First-principles data

With DFT (r2SCAN), we obtain for the (0001) surface of Sr3Ca2Pb3 (P63/mcm) a surface energy per unit area of 0.50 J m-2. With DFT (r2SCAN), we obtain for the orthorhombic ScVO3(121) surface (Pnma, orthorhombic) a surface energy per unit area of 1.36 J m-2. With r2SCAN+U, we obtain for the (10-1) surface of Ni(NO3)2 (P21/c) a surface energy per unit area of 0.36 J m-2. With r2SCAN+rVV10, we obtain for the (01-12) face of trigonal thallous tungstate (Tl2WO4) (P-3m1, trigonal) a surface energy per unit area of 0.31 J m-2. Calculations on the (001) face of monoclinic zirconium pyroarsenate (ZrAs2O7) (P21/c, monoclinic) with DFT (r2SCAN) yield a surface energy per unit area of 0.85 J m-2. Calculations on the monoclinic Ca3Sc8ThO16(100) surface (Pm, monoclinic) with DFT (r2SCAN) yield a surface energy per unit area of 1.12 J m-2. Calculations on the tetragonal TlAg15Mg8Ge8Se32(201) surface (P-4, tetragonal) with DFT (r2SCAN) yield a surface energy per unit area of 0.31 J m-2. Calculations on the hexagonal B3S3Cl3(41-50) surface (P63/m, hexagonal) with r2SCAN+rVV10 yield a surface energy per unit area of 0.11 J m-2. With r2SCAN+rVV10, we obtain for the rhombohedral MgHgTe2(10-11) surface (R-3m, rhombohedral) a surface energy per unit area of 0.33 J m-2. With r2SCAN+rVV10, we obtain for the tetragonal Na2InGaTe4(100) surface (I-42m, tetragonal) a surface energy per unit area of 0.28 J m-2. With DFT (r2SCAN), we obtain for the (104) surface of MgNi2Si2 (I4/mmm) (no spin) a surface energy per unit area of 1.35 J m-2. With DFT (PBEsol), we obtain for the orthorhombic IrPd2BiSbTe(011) surface (Pnma, orthorhombic) a surface energy per unit area of 0.87 J m-2. With DFT (r2SCAN), we obtain for the cubic RaPdSi(110) surface (P213, cubic) a surface energy per unit area of 0.78 J m-2. Calculations on the rhombohedral CuTaO3(10-10) surface (R-3c, rhombohedral) with r2SCAN+U+rVV10 yield a surface energy per unit area of 1.09 J m-2. With r2SCAN+rVV10, we obtain for the monoclinic MnIn23As8Se23Br(010) surface (Cm, monoclinic) a surface energy per unit area of 0.60 J m-2. Calculations on the (210) surface of Ca4Bi2Se (Fd-3m) with DFT (r2SCAN) yield a surface energy per unit area of 0.51 J m-2.